DFT results

compound & system & functional & remark & result \\
\hline
a-InGaZnO$_{4}$ & Ga atom (bonded to 4 O; to 5 O without the defect; 2.75 Å from the defect) at interstitial H (charge +1; as a hydroxyl; nearest metals Zn at 2.2 Å, Ga at 2.4 Å, In at 2.7 Å, Ga at 2.8 Å and In at 2.9 Å) & r²SCAN & such values missed their lab check; a learned potential made the glass & quadrupole coupling C_Q of ⁷¹Ga -21.5 MHz; field-gradient asymmetry η 0.48 \\
reaction of [PH(O)$_{2}$F]⁻ with H$_{2}$O in water to give [PH(O)$_{2}$(OH)]⁻ and HF & 1 M undissociated species in pure water, implicit solvent only & ωB97M-V/C-PCM//B3LYP-D4 & checked against only a few measurements & Gibbs energy of reaction at 25 °C 29.2 kJ/mol \\
silicon (100) surface, 2×1 dimer reconstruction, with one chlorine atom on each dimer atom & inhibitor layer of butanethiol (bound by BuSH + Cl* → C4H9S* + HCl), surface cell area 1.18 nm² & optB88-vdW//r²SCAN+rVV10 & r2SCAN+rVV10 missed its lab check on layers' densities and losses; the full layer is unfavourable at 200 °C and 100 Pa; this layer may not form & saturation coverage (until sites run out or further molecules gain over 0.5 eV less than the first) 6.8 molecules per nm² \\
amorphous indium gallium zinc oxide with an atomic ratio of In:Ga:Zn = 3:1:2 & O atom (bonded to 3 In and 1 Zn; 3.92 Å from the defect) at an O vacancy holding two H (charge 0; as two H on metals; the missing O was bonded to 2 In, 1 Ga and 1 Zn; nearest metals In at 2.1 Å, In at 2.1 Å, Ga at 2.3 Å, Zn at 2.8 Å and Ga at 3.3 Å) & r²SCAN & such values missed their lab check; a learned potential made the glass; includes a lasting rearrangement of the glass & quadrupole coupling C_Q of ¹⁷O 1.57 MHz; field-gradient asymmetry η 0.86 \\